Computed values

amorphous oxide with a metal composition of In:Ga:Zn = 1:2:1, O atom (bonded to 2 In, 1 Ga and 1 Zn at 1.89 to 2.32 Å), defect-free quenched configuration #4 by HSE06 on r2SCAN geometries (remark: such values missed their lab check; a learned potential made the glass) → ¹⁷O QCC (C_Q) -3.98 MHz
amorphous In2O3 (a-In2O3), O atom (bonded to 4 In; 3.98 Å from the defect) at interstitial H (charge +1; as a hydroxyl; nearest metals In at 2.7 Å, In at 2.8 Å, In at 3.1 Å, In at 3.2 Å and In at 3.2 Å) by HSE06 on r2SCAN geometries (remark: such values missed their lab check; a learned potential made the glass; includes a lasting rearrangement of the glass) → ¹⁷O QCC (C_Q) -2.26 MHz
amorphous In-Ga oxide (In:Ga = 2:1), O atom (bonded to 3 In and 1 Ga; to 2 In and 1 Ga without the defect; 2.71 Å from the defect) at an O vacancy holding one H (charge -1; as H on metal; the missing O was bonded to 3 In and 1 Ga; nearest metals In at 1.7 Å, Ga at 2.2 Å, In at 2.2 Å, Ga at 2.5 Å and Ga at 3.5 Å) by HSE06 on r2SCAN geometries (remark: such values missed their lab check; a learned potential made the glass; metals trap two of the electrons, and in HSE06 such forms are almost never as stable as charge +1; the sign means little, as η is near 1) → ¹⁷O QCC (C_Q) 2.00 MHz
amorphous oxide with a metal composition of In:Ga:Zn = 3:1:1, O atom (bonded to 4 In; 3.05 Å from the defect) at an O vacancy holding one H (charge -1; as H on metal; the missing O was bonded to 3 In; nearest metals In at 1.8 Å, In at 1.9 Å, In at 2.1 Å, Ga at 3.5 Å and In at 3.7 Å) by LAK on r2SCAN geometries (remark: such values missed their lab check; a learned potential made the glass; it may ionize in a larger cell; metals trap two of the electrons, and in HSE06 such forms are almost never as stable as charge +1) → ¹⁷O QCC (C_Q) 1.31 MHz